DFT results

PBEsol+DMFT gives Co<sub>4</sub>ZnMgS<sub>8</sub> [F-43m] a maximum PM-phase persistent d-shell moment of 0.018 μB and a maximum instantaneous local moment of a d shell of 1.260 μB.
PBEsol+DMFT predicts that MoTi<sub>2</sub>S<sub>4</sub>Se<sub>2</sub> [P3m1] has a maximum PM-phase persistent d-shell moment of 0.071 μB, a maximum instantaneous local moment of a d shell of 1.458 μB and a quasiparticle mass enhancement of 1.070.
PBEsol+DMFT gives MnRuSr<sub>2</sub>O<sub>6</sub> [I4/m] (remark: not the ground state) a maximum PM-phase persistent d-shell moment of 2.894 μB and a maximum instantaneous local moment of a d shell of 3.099 μB.
PBEsol+DMFT gives CsScMnI6 [P312] (+1.5% biaxial strain in the (0001) plane) a maximum PM-phase persistent d-shell moment of 4.849 μB and a maximum instantaneous local moment of a d shell of 4.864 μB.
PBEsol+DMFT predicts that PtNi [Pmma] (under an applied pressure of 3 GPa) has a maximum PM-phase persistent d-shell moment of 0.360 μB, a maximum instantaneous local moment of a d shell of 1.068 μB and a quasiparticle mass enhancement of 1.671.
PBEsol+DMFT predicts that Mn2Co3Zn [P-3m1] has a maximum PM-phase persistent d-shell moment of 3.349 μB and a maximum instantaneous local moment of a d shell of 3.552 μB.
PBEsol+DMFT gives MnH2 [I4/mmm] (at 15 GPa) (remark: not the ground state) a maximum PM-phase persistent d-shell moment of 0.996 μB, a maximum instantaneous local moment of a d shell of 2.102 μB and a quasiparticle mass enhancement of 2.257.
PBEsol+DMFT predicts that Mn<sub>3</sub>AsCl<sub>2</sub>Br [Pm] (ε<sub>biax</sub> = -1% in the (010) plane) has a maximum PM-phase persistent d-shell moment of 4.829 μB and a maximum instantaneous local moment of a d shell of 4.847 μB.
PBEsol+DMFT gives MnHg3Se4 [P-43m] a maximum PM-phase persistent d-shell moment of 4.489 μB and a maximum instantaneous local moment of a d shell of 4.534 μB.
PBEsol+DMFT predicts that A15 AlMo<sub>3</sub> (-2% uniaxial strain parallel to [111]) has a maximum PM-phase persistent d-shell moment of 0.000 μB, a maximum instantaneous local moment of a d shell of 1.754 μB and a quasiparticle mass enhancement of 1.103.
PBEsol+DMFT predicts that LaMoO4 [C2/c] has a maximum PM-phase persistent d-shell moment of 0.839 μB, a maximum instantaneous local moment of a d shell of 1.637 μB and a quasiparticle mass enhancement of 3.228.
PBEsol+DMFT predicts that LiAu<sub>6</sub>Mn [C2/m] has a maximum PM-phase persistent d-shell moment of 3.881 μB and a maximum instantaneous local moment of a d shell of 3.963 μB.
PBEsol+DMFT predicts that MnNi6In [P4/mmm] has a maximum PM-phase persistent d-shell moment of 3.350 μB and a maximum instantaneous local moment of a d shell of 3.561 μB.
PBEsol+DMFT predicts that WMoLu<sub>2</sub>N<sub>6</sub> [R3] has a maximum PM-phase persistent d-shell moment of 0.000 μB and a maximum instantaneous local moment of a d shell of 1.646 μB.
PBEsol+DMFT gives Rh<sub>2</sub>Ir<sub>2</sub>ZrY<sub>3</sub> [P4mm] a maximum PM-phase persistent d-shell moment of 0.073 μB, a maximum instantaneous local moment of a d shell of 1.204 μB and a quasiparticle mass enhancement of 1.041.
PBEsol+DMFT gives GaCu<sub>2</sub>AgS<sub>4</sub> [Pmn2<sub>1</sub>] (at the lattice parameters of AgCd<sub>2</sub>GaS<sub>4</sub>) a maximum PM-phase persistent d-shell moment of 0.044 μB, a maximum instantaneous local moment of a d shell of 0.451 μB and a quasiparticle mass enhancement of 1.020.
PBEsol+DMFT predicts that W<sub>3</sub>Mo<sub>3</sub>Si<sub>2</sub> [R32] (ε<sub>biax</sub> = -1% in the (0001) plane) has a maximum PM-phase persistent d-shell moment of 0.073 μB, a maximum instantaneous local moment of a d shell of 1.717 μB and a quasiparticle mass enhancement of 1.046.
PBEsol+DMFT gives MoZr<sub>2</sub>Sb [P4/mmm] a maximum PM-phase persistent d-shell moment of 0.101 μB, a maximum instantaneous local moment of a d shell of 1.664 μB and a quasiparticle mass enhancement of 1.046.
PBEsol+DMFT predicts that ZnPd<sub>2</sub>Co [P4mm] has a maximum PM-phase persistent d-shell moment of 1.527 μB, a maximum instantaneous local moment of a d shell of 1.798 μB and a quasiparticle mass enhancement of 6.652.
PBEsol+DMFT gives TiS (titanium monosulfide) [P-6m2] a maximum PM-phase persistent d-shell moment of 0.046 μB, a maximum instantaneous local moment of a d shell of 1.580 μB and a quasiparticle mass enhancement of 1.193.
PBEsol+DMFT predicts that Fe2Sn [P-3m1] has a maximum PM-phase persistent d-shell moment of 2.448 μB and a maximum instantaneous local moment of a d shell of 2.666 μB.
PBEsol+DMFT gives Mo<sub>2</sub>AsN [Pmm2] a maximum PM-phase persistent d-shell moment of 0.165 μB, a maximum instantaneous local moment of a d shell of 1.768 μB and a quasiparticle mass enhancement of 1.146.
PBEsol+DMFT gives Hf2Fe2RhPdAl2 [P-4m2] a maximum PM-phase persistent d-shell moment of 0.460 μB, a maximum instantaneous local moment of a d shell of 1.717 μB and a quasiparticle mass enhancement of 1.560.
PBEsol+DMFT gives RuInO<sub>3</sub> [Pnma] a maximum PM-phase persistent d-shell moment of 0.839 μB, a maximum instantaneous local moment of a d shell of 1.382 μB and a quasiparticle mass enhancement of 3.368.